At the PBEsol ΔSCF on r²SCAN geometries level, a Zr atom (bonded to 7 O at 2.07 to 2.32 Å; 3.7 Å into the amorphous ZrO2 from the electrode's outer plane) in a stack of amorphous ZrO2 between TiN(001) electrodes with 5.2 more O per nm² (remark: atoms' shifts narrowly missed their lab check; one small model of the interface; the oxide's binding energies are probably too high) shows a shift in Zr 3d core-electron binding energy (CEBE) on going from ZrF$_{4}$ gas (vacuum-level zero) to the solid (Fermi-level zero) of -9.15 eV.

At the HSE06 on r²SCAN+rVV10 geometries level, a free-standing (010) film of 6 cation layers cut from monoclinic (P21/c) Hf0.5Zr0.5O2 (Hf and Zr in alternate planes, with 2 NH3 taken up on each face per 27 Å² cell) (remark: not checked against measurements; sensitive to the arrangement of H; the k-mesh can miss a band edge) shows an IP (surface with the higher vacuum level) of 5.26 eV, an IE (lower-E$_{vac}$ face) of 5.18 eV, an electron affinity χ on the side with the higher vacuum level of 0.73 eV, an electron affinity χ at the face with the lower vacuum level of 0.65 eV and a calculated VBM–CBM gap (counting any surface states) of 4.52 eV.

At the DD-r²SCAN level, the zirconium interstitial (Zr$_{\mathrm{i}}$) in diamond cubic silicon (total spin moment of 3 μB in the +1 charge state and 2 μB in the 0 charge state) (remark: the spin is unsure) shows a mass-weighted lattice relaxation ΔQ between the +1 and 0 charge states of 0.76 amu^½ Å and a max. atomic displacement, +1/0 of 0.04 Å.

At the ωB97M-V//ωB97X-D3(BJ) level, the gas-phase dissociative ionization e⁻ + CoO(OH)2 → Co(OH)2⁺ + O + 2 e⁻ (remark: not checked against measurements; unsure, as CCSD(T) disagrees) shows an E$_{th}$ (thermochemical, 0 K) of 11.42 eV.

According to scalar-relativistic r²SCAN, an isolated neutral O–Ne atom pair (for the lowest-energy unrestricted determinant found) has a ⟨S**2⟩ at r = 0.07 Å of 0.00, a ⟨S**2⟩ at r = 0.1 Å of 0.00, a ⟨S**2⟩ at r = 0.125 Å of 0.00, a ⟨S**2⟩ at r = 0.15 Å of 0.00, a ⟨S**2⟩ at r = 0.2 Å of 2.02 and a ⟨S**2⟩ at r = 0.25 Å of 2.02.

According to rev-vdW-DF2, dissociation of adsorbed CHOH into HCO* and H* on Si-terminated NiSi$_{2}$(111) has a length of the breaking O-H bond in the transition state of 1.26 Å, a rigid-slab imaginary frequency at the first-order saddle point, given as a positive number of 1219 cm^-1, a q$_{Bader}$(ads) at the TS of -0.73 e and a ΔZPE‡ (forward) of -0.19 eV.

At the HSE06 on r²SCAN geometries level, an In atom (bonded to 5 O; 3.91 Å from the defect) at an O vacancy holding two H (charge +2; as one H on metal and a hydroxyl; the missing O was bonded to 1 In, 1 Ga and 1 Zn; nearest metals Zn at 1.9 Å, Ga at 2.0 Å, In at 2.5 Å, Ga at 2.7 Å and Ga at 3.1 Å) in amorphous InGaZnO$_{4}$ (remark: such values missed their lab check, which had only other elements; a learned potential made the glass) shows a ¹¹⁵In quadrupolar coupling constant C_Q of 280 MHz.

At the r²SCAN+rVV10//rev-vdW-DF2 level, H loss from Ta(NH$_{2}$)F$_{4}$* to give Ta(NH)F$_{4}$* and H* on the N-terminated (10-11) facet of epsilon-TaN (remark: this method puts whole depositions too far uphill) shows a reaction energy at infinite separation of the adsorbed species of -1.00 eV.

According to rev-vdW-DF2, the reaction Ni(CH3CH(CH2)CH3)(tmeda)Cl* + H* → Ni(tmeda)Cl* + CH3CH(CH3)CH3* on Al/Ni-terminated NiAl(110) (tmeda: tetramethylethylenediamine) (remark: this method missed its lab check; further bonds break past the saddle) has a reaction barrier referenced to the separately adsorbed reactants of 0.86 eV.

According to RPBE//r²SCAN+rVV10, the reaction OH* + MeSO3H → O3SMe* + H2O (surface group's replacement) on m-HfO$_{2}$(-111) surface with mixed hydroxylation, 2.3 bridging and 2.3 terminal OH per nm² (cell cross-section 1.31 nm² parallel to the surface) (remark: not checked against measurements) has an energy of reaction between isolated reactants and isolated products of -0.59 eV, a reaction energy at the most stable site found, from separated reactants to separated products of -0.87 eV, a reaction energy ΔE, separated reactants → adsorbed products (before desorption) of -1.16 eV and an energy cost of desorbing the gaseous product from the surface of 0.58 eV.

At the r2SCAN level, 3C-SiC:Ga (F-43m, [Ga] = 3.0×10²¹ cm⁻³, 6.25% of C sites) (periodic neutral impurities, r2SCAN lattice of the undoped host) (remark: not checked against measurements) shows an average relative change in lattice parameter for an unconstrained cell of 1.694 %, a solute lattice expansion coefficient (linear strain per solute number density) of 5.60 Å^3 and a calculated band gap change due to dopant-induced lattice strain alone of 0.033 eV.

At the ωB97M-V//ωB97X-D3(BJ) level, gaseous Pd(OH)⁻ (singlet, anion of: hydroxopalladium) shows a triplet energy relative to the singlet (without ZPE) of 0.48 eV.

At the HSE06 ΔSCF on r²SCAN geometries level, an O atom (neighbours Zn at 1.93 Å (which has 4 O), Zn at 1.97 Å (4 O), In at 2.04 Å (5 O); 2.77 Å from the defect) at interstitial H (charge -1; as H on metal; nearest metals Zn at 1.6 Å, Zn at 2.0 Å, Zn at 2.5 Å, Zn at 2.7 Å and Zn at 3.1 Å) in a-InGaZnO (In:Ga:Zn = 1:1:4) (remark: not checked against measurements; a learned potential made the glass; usually not the lowest form at this charge; without the cell's charged background, about 0.2 eV higher per unit of positive charge) shows an oxygen 1s core-level binding energy minus its mean value in the film without defects of -0.83 eV.

At the B2GP-PLYP-D3(BJ)//ωB97X-D3(BJ) level, the gas-phase ion-pair formation e⁻ + MoMeCl4 → MoCl4⁻ + CH3⁺ + e⁻ (remark: not checked against measurements) shows an E$_{th}$ (thermochemical, 0 K) of 8.19 eV.

According to optB88-vdW//rev-vdW-DF2, dissociation of adsorbed AlFI$_{3}$ into AlI$_{3}$* and F* on Al-terminated Al$_{3}$Ti(110) (remark: this method puts whole depositions too far uphill) has a reaction energy at infinite separation of the adsorbed species of -0.34 eV.

At the RPBE//rev-vdW-DF2 level, atomic carbon adsorbed on Si-terminated NbSi$_{2}$(10-12) (remark: the same calculation in rev-vdW-DF2 missed its lab check) shows a formation energy ΔE$_{f}$ with respect to gaseous CH$_{4}$ and H$_{2}$ of 2.16 eV.

At the transition-state theory on optB88-vdW//r²SCAN+rVV10 level, bis(ethylcyclopentadienyl)ruthenium adsorbed on a full inhibitor layer of butanal (bound by butanal → C4H7O* + ½ H2; 6.1 per nm²) on bare Co(0001) (1.47 nm² cell, gas at 10 Pa) (remark: not checked against measurements; with estimated vibrations) shows a log10 of the equilibrium fractional coverage by the intact molecule at 250 °C, ignoring reactions of -8.7.

At the optB88-vdW//rev-vdW-DF2 level, the surface reaction CH$_{2}$NC_ads → CH$_{2}$_ads + CN_ads at the Al/Co-terminated (110) surface of CoAl (remark: the same calculation in rev-vdW-DF2 missed its lab check; the program warned about an electronic state; the barrier may be far too high, as the path may not begin at the reactant's lowest pose) shows an energy barrier for the surface reaction from the adsorbed initial state of 0.73 eV.

At the r²SCAN-D4/SMD//B3LYP-D4 with 12 explicit outer waters level, the proton dissociation step [Au(NH$_{3}$)$_{2}$(H$_{2}$O)$_{2}$]^3+ <=> [Au(NH$_{3}$)$_{2}$(OH)(H$_{2}$O)]^2+ + H^+ in water (remark: the same calculation in ωB97M-V/SMD missed its lab check; the method's mean absolute error on like measurements is 2.6 log units; a structure keeps a stray imaginary mode) shows an ionisation constant pKa at 25 °C of -2.8.

According to HSE06 on r²SCAN+rVV10 geometries, monoclinic HfO$_{2}$, space group P21/c, with Ce substituted on 6.25% of the cation sublattice (+2% biaxial strain relative to the polar phase's (001) plane, lowest-energy orientation for this phase, one Hf$_{30}$Ce$_{2}$O$_{64}$ SQS cell) (remark: not checked against measurements) has a calculated VBM–CBM gap (counting any defect levels) of 4.07 eV.

At the r2SCAN level, silicon-site phosphorus (PSi) in beta-silicon nitride (charge +1, Cs symmetry, atom: the defect's P, with 4 N as neighbours) shows an Einstein frequency along the stiffest axis (all other atoms fixed) of 641 cm^-1, an Einstein wavenumber along the intermediate principal axis (all other atoms fixed) of 631 cm^-1 and a lowest vibrational wavenumber from the single-atom partial Hessian (all other atoms frozen) of 605 cm^-1.

According to r2SCAN, silicon-site chromium (CrSi) in zincblende Si$_{0.5}$Ge$_{0.5}$ (ordered alloy, lowest-energy configuration for each charge state) (remark: not checked against measurements) has a relaxation volume of the defect with charge 0 of 3.9 Å^3, a slope of the defect formation energy versus biaxial strain in the (001) plane (tensile positive) for charge state 0 of -27 meV/% and a formation energy change per unit tensile strain under [110] uniaxial stress, defect charge 0 of -13 meV/%.

According to RPBE, substitutional Ru at the Al site of the Σ5 (310)[001] symmetric tilt grain boundary in CsCl-type RuAl (boundary-plane supercell of 0.84 nm² containing one antisite atom) (remark: not checked against measurements) has a Rice-Wang change in work of separation per antisite atom, with the antisite atom left at its as-cleaved site (negative = embrittling) of 1.07 eV.

At the LC-ωPBE-D3(BJ)/SMD//B3LYP-D4 with no outer waters level, the aqueous conversion of [RuF3(OH)2(H2O)]²⁻ (octahedral, doublet) to [RuF3(OH)2]²⁻ (square pyramidal, quartet) (H₂O(l) used to balance the equation) (remark: not checked against measurements) shows a Gibbs energy change under standard-state conditions at 25 °C of 25.5 kJ mol⁻¹.